crystal, space group, method, remark, result
Mg₂Au₆Zn, P4₂/mnm, DFT (r2SCAN), -, spectral reflectance R(λ) at 450 nm 68 %; spectral reflectance R(λ) at 550 nm 79 %; spectral reflectance R(λ) at 633 nm 82 %; spectral reflectance R(λ) at 650 nm 83 %
Fe₂Rh₃Al, Cmmm, DFT (r2SCAN), -, worst-axis resistivity scaling figure of merit ρ_0 × λ 29.5 ×10⁻¹⁶ Ω m²; transport spin polarization 53 %
C₁₂H₁₁NO₄, P-1, r²SCAN+rVV10, -, computed band gap 3.12 eV
Sc₂ZrN₃, Immm, DFT (r2SCAN), "metallic, and in good metals electrons carry most of the heat", "electronic contribution to the thermal conductivity at 300 K (Wiedemann–Franz law) 66 W/(m K); ratio of bulk to shear moduli (K/G) 1.31; longitudinal sound velocity 9.34 km s⁻¹; shear wave velocity 5.74 km s⁻¹; average speed of sound 6.34 km s⁻¹; Debye temperature T_D 834 K; κ_L,min 2.3 W/(m K)"